NbV7Pd in Imm2 was studied in DFT-PBEsol, where its mean atomic volume equals 13.6 Å3/atom.
Within CHGNet 0.3.0 (machine-learned potential), Cs2IrCl4Br2 in I4/mmm is found to have a mean atomic volume of 34.2 Å3/atom.